Relaxed structures from a DFT study of O on As's site at the Ga core of the Lomer edge dislocation in GaAs (F-43m)

They can include metastable forms and reference structures, such as a clean host or a free molecule. Learned potentials proposed many of the starting structures, and made any amorphous part.

The defect in the dipole's cell (As279Ga280O, net moment 1 μB), relaxed in r2SCAN:
560
Lattice="19.9079 -20.1493 -2.0116 19.9108 20.1493 1.9971 0 0 16.0337" pbc="T T T"
Ga 19.952 -18 -0.007
As 22.049 -16.565 -0.011
As 18.082 -16.501 -0.006
Ga 24.437 -12.288 -0.013
Ga 20.445 -12.245 -0.008
Ga 16.542 -12.139 -0.006
Ga 12.63 -11.986 0.001
As 26.511 -10.888 -0.014
As 18.531 -10.753 -0.008
As 22.459 -10.813 -0.011
As 10.614 -10.68 0.003
As 14.631 -10.675 -0.003
Ga 8.62 -6.694 -0.006
Ga 12.547 -6.616 0.034
Ga 16.494 -6.569 -0.009
Ga 20.365 -6.474 -0.008
Ga 24.382 -6.466 -0.011
Ga 28.478 -6.384 -0.012
Ga 32.579 -6.383 -0.012
As 10.537 -5.291 0.039
As 14.493 -5.228 -0.019
As 18.344 -5.035 -0.006
As 22.314 -5.026 -0.009
As 26.36 -4.977 -0.009
As 34.698 -4.975 -0.012
As 30.528 -4.866 -0.012
Ga 11.914 -1.265 -0.028
Ga 5.55 -0.835 -0.012
Ga 15.684 -0.819 -0.012
Ga 1.553 -0.74 0.003
Ga 19.689 -0.741 -0.009
Ga 23.728 -0.699 -0.007
Ga 37.331 -0.697 -0.012
Ga 27.804 -0.627 -0.008
Ga 33.251 -0.625 -0.01
As 6.814 -5.13 0.094
As 19.56 -19.405 1.995
Ga 18.298 -15.088 1.998
Ga 22.261 -15.142 1.995
As 20.335 -13.667 1.996
As 24.353 -13.746 1.99
As 16.474 -13.517 1.999
Ga 18.529 -9.36 1.996
Ga 22.46 -9.365 1.993
Ga 26.503 -9.396 1.99
Ga 30.527 -9.399 1.99
Ga 10.61 -9.34 2.007
Ga 14.618 -9.326 1.997
As 8.605 -8.021 2.011
As 12.608 -8.009 2
As 16.572 -7.932 1.996
As 20.469 -7.9 1.995
As 24.466 -7.928 1.993
As 28.509 -7.882 1.991
Ga 14.333 -3.881 1.978
Ga 18.122 -3.621 1.997
Ga 22.115 -3.594 1.995
Ga 26.22 -3.518 1.995
Ga 34.846 -3.518 1.992
Ga 30.531 -3.367 1.993
As 12.336 -2.557 1.972
As 5.303 -2.213 2.015
As 16.046 -2.214 1.998
As 20.017 -2.148 1.996
As 24.046 -2.119 1.997
As 37.03 -2.12 1.991
As 28.217 -2.02 1.995
As 32.846 -2.021 1.994
Ga 8.2 1.917 2.006
Ga 13.029 1.919 2.002
Ga 4.059 2.101 2.007
Ga 17.17 2.102 1.997
Ga 21.186 2.145 1.998
Ga 25.115 2.207 1.998
Ga 35.938 2.209 1.993
Ga 28.792 2.671 1.998
Ga 32.26 2.672 1.995
As 10.612 3.114 1.991
As 6.251 3.46 1.997
As 14.98 3.465 1.998
As 19.091 3.584 2
As 23.057 3.644 2
As 26.768 3.926 1.999
As 34.284 3.927 1.994
As 30.526 4.27 1.997
Ga 8.603 7.724 1.997
Ga 12.632 7.722 1.997
Ga 16.71 7.865 1.999
Ga 20.701 7.908 2
Ga 24.596 8.002 2.003
Ga 28.511 8.161 2
As 10.618 9.244 1.997
As 14.633 9.262 1.999
As 18.687 9.341 2
As 22.617 9.401 2.004
As 26.504 9.464 2.003
Ga 24.706 13.65 2.048
Ga 16.77 13.686 2.002
Ga 20.79 13.68 2.006
As 18.841 15.128 2.003
As 22.814 15.125 2.006
Ga 10.406 -3.941 2.06
Ga 7.159 -3.734 2.125
O 8.842 -2.838 2.344
Ga 9.311 -1.493 3.822
As 7.773 0.414 3.927
Ga 19.954 -18.003 4
As 22.052 -16.568 3.997
As 18.083 -16.502 4.001
Ga 24.437 -12.289 3.993
Ga 20.445 -12.245 3.999
Ga 16.541 -12.139 4.002
Ga 12.631 -11.985 4.007
As 26.511 -10.889 3.993
As 18.53 -10.754 4
As 22.459 -10.813 3.997
As 10.615 -10.68 4.011
As 14.631 -10.673 4.002
Ga 8.629 -6.709 4.037
Ga 12.579 -6.657 3.991
Ga 16.489 -6.56 3.997
Ga 20.366 -6.475 3.998
Ga 24.382 -6.466 3.997
Ga 28.477 -6.384 3.996
Ga 32.577 -6.383 3.996
As 10.579 -5.353 4.014
As 6.769 -5.208 4.029
As 14.488 -5.218 3.994
As 18.345 -5.034 3.999
As 22.314 -5.026 3.998
As 26.359 -4.977 3.999
As 34.696 -4.975 3.995
As 30.527 -4.866 3.998
Ga 11.757 -1.278 3.957
Ga 5.545 -0.808 4.018
Ga 15.632 -0.818 4.002
Ga 1.546 -0.74 4.013
Ga 19.671 -0.741 4
Ga 23.721 -0.699 4.001
Ga 37.327 -0.697 3.995
Ga 27.801 -0.626 3.999
Ga 33.25 -0.625 3.998
As 13.401 0.509 3.994
As 3.673 0.698 4.009
As 17.519 0.691 3.998
As 21.57 0.743 4.001
As 25.608 0.825 4.002
As 35.442 0.826 3.996
As 29.28 1.334 4.003
As 31.77 1.334 3.999
Ga 10.616 4.64 4.001
Ga 6.413 4.906 4
Ga 14.827 4.912 4
Ga 18.883 5.01 4.003
Ga 22.841 5.057 4.003
Ga 26.679 5.297 4.004
Ga 34.374 5.299 3.998
Ga 30.526 5.568 4.002
As 8.585 6.214 3.999
As 12.65 6.214 3.999
As 16.794 6.41 4.002
As 20.809 6.485 4.003
As 24.664 6.626 4.005
As 28.516 6.83 4.004
As 32.536 6.83 4.001
Ga 14.642 10.753 4.003
Ga 18.687 10.787 4.003
Ga 22.619 10.797 4.004
Ga 26.519 10.806 4.008
As 16.68 12.223 4.003
As 24.581 12.225 4.008
As 12.637 12.268 4.003
As 20.678 12.253 4.005
Ga 23.098 16.523 4.008
Ga 19.063 16.558 4.005
As 21.186 17.996 4.005
As 19.553 -19.4 6.006
Ga 18.299 -15.088 6.005
Ga 22.262 -15.143 5.999
As 24.361 -13.759 5.987
As 20.336 -13.668 6.003
As 16.475 -13.517 6.006
Ga 18.528 -9.358 6.003
Ga 22.46 -9.367 6.001
Ga 26.503 -9.398 5.998
Ga 10.62 -9.345 6.019
Ga 14.616 -9.324 6.003
As 8.606 -8.041 6.034
As 12.61 -8.002 6
As 16.571 -7.929 6.001
As 20.47 -7.901 6.002
As 24.466 -7.929 6
As 28.509 -7.883 5.999
Ga 10.591 -4.048 6.036
Ga 14.367 -3.851 5.995
Ga 18.152 -3.622 6.003
Ga 22.127 -3.594 6.003
Ga 26.224 -3.518 6.003
Ga 34.824 -3.518 6
Ga 30.525 -3.367 6.001
As 8.763 -2.535 5.984
As 12.402 -2.514 5.981
As 5.118 -2.221 6.013
As 16.094 -2.209 6.002
As 20.038 -2.145 6.003
As 24.054 -2.118 6.005
As 36.992 -2.117 5.999
As 28.219 -2.019 6.003
As 32.83 -2.018 6.002
Ga 8.221 1.833 5.962
Ga 13.026 1.911 5.998
Ga 4.064 2.096 6.011
Ga 17.17 2.1 6.002
Ga 21.187 2.146 6.006
Ga 25.115 2.208 6.006
Ga 35.938 2.208 6
Ga 28.791 2.672 6.007
Ga 32.26 2.672 6.003
As 10.615 3.098 5.996
As 6.277 3.419 5.974
As 14.979 3.459 5.997
As 19.091 3.583 6.005
As 23.057 3.644 6.007
As 26.767 3.927 6.008
As 34.284 3.927 6.002
As 30.526 4.27 6.006
Ga 8.603 7.721 6.003
Ga 12.633 7.721 6.004
Ga 16.71 7.865 6.006
Ga 20.701 7.909 6.007
Ga 24.595 8.002 6.009
Ga 28.511 8.162 6.009
As 10.618 9.242 6.005
As 14.633 9.261 6.006
As 18.687 9.341 6.007
As 22.616 9.402 6.008
As 26.503 9.464 6.012
Ga 24.667 13.605 5.997
Ga 16.766 13.686 6.006
Ga 20.784 13.679 6.006
As 18.836 15.127 6.007
As 22.807 15.12 6.009
Ga 6.827 -3.887 6.057
Ga 19.947 -17.998 8.01
As 22.045 -16.564 8.006
As 18.078 -16.497 8.012
Ga 24.443 -12.3 7.996
Ga 20.446 -12.246 8.007
Ga 16.542 -12.138 8.01
Ga 12.634 -11.986 8.018
As 26.511 -10.891 8
As 18.531 -10.753 8.007
As 22.464 -10.82 8.002
As 10.618 -10.681 8.024
As 14.632 -10.672 8.01
Ga 8.625 -6.689 8.03
Ga 12.598 -6.679 8.017
Ga 16.493 -6.559 8.004
Ga 20.37 -6.476 8.006
Ga 24.384 -6.467 8.005
Ga 28.477 -6.384 8.004
Ga 32.573 -6.384 8.004
As 10.608 -5.378 8.031
As 14.495 -5.218 7.999
As 18.353 -5.037 8.007
As 22.318 -5.027 8.006
As 26.361 -4.977 8.007
As 34.688 -4.976 8.004
As 30.525 -4.866 8.005
Ga 9.399 -1.226 7.978
Ga 11.83 -1.232 7.993
Ga 5.544 -0.828 8.012
Ga 15.677 -0.817 8.007
Ga 1.535 -0.739 8.019
Ga 19.691 -0.74 8.008
Ga 23.73 -0.698 8.01
Ga 37.319 -0.697 8.004
Ga 27.805 -0.625 8.008
Ga 33.244 -0.625 8.007
As 7.742 0.522 8.001
As 13.478 0.531 8.001
As 3.677 0.695 8.016
As 17.552 0.7 8.007
As 21.584 0.746 8.01
As 25.614 0.827 8.01
As 35.437 0.829 8.005
As 29.281 1.337 8.012
As 31.77 1.337 8.008
Ga 10.614 4.634 8.002
Ga 6.423 4.885 7.986
Ga 14.826 4.908 8.002
Ga 18.883 5.009 8.009
Ga 22.842 5.057 8.011
Ga 26.678 5.299 8.012
Ga 34.374 5.3 8.006
Ga 30.527 5.57 8.01
As 8.585 6.209 8.003
As 12.649 6.21 8.005
As 16.793 6.408 8.007
As 20.809 6.485 8.01
As 24.663 6.628 8.014
As 28.516 6.831 8.014
As 32.536 6.833 8.009
Ga 10.618 10.749 8.009
Ga 14.642 10.753 8.01
Ga 18.687 10.788 8.01
Ga 22.622 10.801 8.009
Ga 26.509 10.803 8.019
As 16.679 12.223 8.01
As 24.58 12.232 8.008
As 12.636 12.267 8.011
As 20.677 12.254 8.01
Ga 22.977 16.527 8.018
Ga 19.009 16.555 8.014
As 21.092 18.004 8.013
As 6.719 -5.239 8.055
As 19.554 -19.4 10.014
Ga 18.295 -15.083 10.018
Ga 22.26 -15.144 10.011
As 20.335 -13.667 10.013
As 24.352 -13.747 10.009
As 16.472 -13.51 10.02
Ga 18.53 -9.358 10.011
Ga 22.463 -9.37 10.007
Ga 26.503 -9.399 10.005
Ga 10.616 -9.338 10.027
Ga 14.625 -9.334 10.02
As 8.603 -8.027 10.033
As 12.622 -8.017 10.024
As 16.574 -7.93 10.01
As 20.474 -7.903 10.009
As 24.468 -7.93 10.008
As 28.509 -7.883 10.007
Ga 10.614 -4.031 10.022
Ga 6.84 -3.86 10.046
Ga 14.391 -3.861 10.006
Ga 18.165 -3.625 10.011
Ga 22.134 -3.596 10.011
Ga 26.227 -3.519 10.011
Ga 34.822 -3.519 10.009
Ga 30.525 -3.367 10.01
As 8.791 -2.516 9.985
As 12.438 -2.516 9.995
As 5.116 -2.216 10.02
As 16.113 -2.213 10.009
As 20.05 -2.146 10.011
As 24.06 -2.119 10.014
As 36.989 -2.117 10.008
As 28.221 -2.019 10.011
As 32.829 -2.019 10.011
Ga 8.193 1.923 9.996
Ga 13.051 1.915 10.004
Ga 4.055 2.1 10.017
Ga 17.181 2.104 10.011
Ga 21.192 2.147 10.015
Ga 25.118 2.209 10.015
Ga 35.935 2.21 10.01
Ga 28.792 2.674 10.016
Ga 32.26 2.674 10.012
As 10.618 3.108 10.007
As 6.245 3.465 10.007
As 14.992 3.47 10.009
As 19.099 3.589 10.016
As 23.061 3.647 10.016
As 26.769 3.929 10.018
As 34.283 3.93 10.012
As 30.526 4.273 10.016
Ga 8.602 7.718 10.009
Ga 12.633 7.719 10.01
Ga 16.709 7.863 10.012
Ga 20.701 7.91 10.014
Ga 24.592 8.002 10.02
Ga 28.511 8.165 10.018
As 10.617 9.24 10.012
As 14.632 9.26 10.013
As 18.686 9.341 10.014
As 22.615 9.405 10.016
As 26.501 9.463 10.023
Ga 24.634 13.578 10.029
Ga 16.756 13.682 10.016
Ga 20.767 13.673 10.018
As 18.82 15.123 10.017
As 22.782 15.11 10.019
Ga 19.953 -18.003 12.019
As 22.052 -16.568 12.017
As 18.083 -16.501 12.02
Ga 24.436 -12.288 12.011
Ga 20.443 -12.244 12.016
Ga 16.536 -12.131 12.027
Ga 12.631 -11.983 12.027
As 26.51 -10.888 12.01
As 18.529 -10.752 12.016
As 22.458 -10.812 12.015
As 10.616 -10.676 12.032
As 14.626 -10.662 12.036
Ga 8.629 -6.682 12.032
Ga 12.597 -6.674 12.027
Ga 16.5 -6.564 12.015
Ga 20.374 -6.478 12.014
Ga 24.385 -6.468 12.013
Ga 28.478 -6.385 12.012
Ga 32.574 -6.385 12.012
As 10.61 -5.367 12.025
As 14.502 -5.224 12.01
As 18.357 -5.039 12.015
As 22.321 -5.028 12.015
As 26.362 -4.978 12.015
As 34.689 -4.977 12.013
As 30.526 -4.866 12.014
Ga 9.412 -1.208 11.96
Ga 11.844 -1.225 11.987
Ga 5.547 -0.818 12.014
Ga 15.689 -0.82 12.011
Ga 1.536 -0.74 12.025
Ga 19.696 -0.742 12.016
Ga 23.732 -0.699 12.018
Ga 37.32 -0.697 12.012
Ga 27.807 -0.626 12.016
Ga 33.245 -0.625 12.015
As 7.747 0.535 12
As 13.491 0.535 12.009
As 3.677 0.698 12.024
As 17.558 0.7 12.014
As 21.587 0.746 12.019
As 25.616 0.826 12.019
As 35.437 0.829 12.014
As 29.282 1.336 12.019
As 31.77 1.336 12.016
Ga 10.617 4.641 12.007
Ga 6.414 4.906 12.014
Ga 14.831 4.914 12.014
Ga 18.888 5.015 12.021
Ga 22.842 5.058 12.021
Ga 26.679 5.302 12.022
Ga 34.375 5.301 12.017
Ga 30.527 5.572 12.02
As 8.585 6.214 12.016
As 12.652 6.214 12.016
As 16.797 6.413 12.019
As 20.814 6.493 12.024
As 24.663 6.629 12.025
As 28.517 6.835 12.024
As 32.538 6.833 12.021
Ga 10.617 10.748 12.017
Ga 14.639 10.751 12.019
Ga 18.681 10.785 12.02
Ga 22.609 10.788 12.03
Ga 26.509 10.808 12.027
As 16.674 12.221 12.02
As 20.669 12.249 12.022
As 24.563 12.215 12.036
As 12.633 12.267 12.019
Ga 22.973 16.523 12.022
Ga 19.006 16.554 12.021
As 21.091 18.003 12.02
As 6.734 -5.219 12.053
As 19.566 -19.405 14.025
Ga 18.299 -15.087 14.023
Ga 22.261 -15.141 14.019
As 20.335 -13.666 14.021
As 24.352 -13.744 14.016
As 16.475 -13.517 14.025
Ga 18.528 -9.36 14.021
Ga 22.459 -9.365 14.019
Ga 26.503 -9.397 14.015
Ga 10.617 -9.336 14.036
Ga 14.602 -9.308 14.042
As 8.604 -8.028 14.031
As 16.571 -7.932 14.02
As 20.468 -7.9 14.021
As 24.466 -7.928 14.018
As 28.509 -7.882 14.016
Ga 10.604 -4.03 14.019
Ga 14.397 -3.864 14.013
Ga 18.164 -3.627 14.019
Ga 22.133 -3.596 14.019
Ga 26.227 -3.52 14.02
Ga 34.826 -3.518 14.017
Ga 30.527 -3.368 14.018
As 8.783 -2.507 13.974
As 12.435 -2.524 13.988
As 5.113 -2.211 14.021
As 16.112 -2.21 14.018
As 20.047 -2.147 14.021
As 24.059 -2.119 14.022
As 36.994 -2.117 14.017
As 28.221 -2.02 14.02
As 32.832 -2.019 14.02
Ga 8.206 1.916 13.996
Ga 13.05 1.916 14.008
Ga 4.062 2.095 14.028
Ga 17.18 2.102 14.018
Ga 21.191 2.146 14.024
Ga 25.117 2.208 14.023
Ga 35.938 2.208 14.019
Ga 28.793 2.673 14.024
Ga 32.261 2.672 14.021
As 10.62 3.112 14.015
As 6.254 3.458 14.027
As 14.991 3.47 14.019
As 19.097 3.587 14.023
As 23.06 3.645 14.025
As 26.769 3.927 14.025
As 34.285 3.927 14.021
As 30.527 4.271 14.023
Ga 8.602 7.724 14.019
Ga 12.633 7.722 14.021
Ga 16.71 7.865 14.025
Ga 20.705 7.914 14.033
Ga 24.593 8.004 14.03
Ga 28.511 8.168 14.029
As 10.618 9.243 14.022
As 14.633 9.262 14.024
As 18.687 9.342 14.027
As 22.619 9.411 14.044
As 26.501 9.466 14.032
Ga 24.647 13.59 14.039
Ga 16.758 13.683 14.025
Ga 20.77 13.674 14.026
As 18.822 15.123 14.025
As 22.786 15.111 14.026
As 12.595 -7.976 14.059
Ga 6.829 -3.86 14.061
Ga 9.508 -1.045 15.756
As 7.732 0.524 16.042
As 13.491 0.549 16.025
As 3.691 0.694 16.04
As 17.552 0.7 16.025
As 21.582 0.745 16.028
As 25.613 0.825 16.027
As 35.445 0.826 16.023
As 29.282 1.334 16.028
As 31.772 1.334 16.024
Ga 10.613 4.645 16.021
Ga 6.414 4.911 16.028
Ga 14.825 4.911 16.026
Ga 18.882 5.009 16.029
Ga 22.842 5.056 16.03
Ga 26.678 5.298 16.029
Ga 34.374 5.3 16.024
Ga 30.527 5.568 16.027
As 8.584 6.218 16.024
As 12.649 6.214 16.025
As 16.793 6.409 16.029
As 20.809 6.484 16.031
As 24.663 6.626 16.032
As 28.516 6.83 16.03
As 32.536 6.831 16.027
Ga 10.619 10.75 16.027
Ga 14.644 10.753 16.029
Ga 18.69 10.789 16.031
Ga 22.636 10.817 16.05
Ga 26.51 10.81 16.035
As 16.682 12.224 16.03
As 12.637 12.268 16.028
As 20.681 12.257 16.034
Ga 22.974 16.525 16.027
Ga 19.011 16.556 16.029
As 21.094 18.007 16.029
As 24.596 12.258 16.07
